Computed values

CaTi2O5 (space group C2) | HSE06 | mean distance from the Ca site to its first shell of neighbours 2.575 Å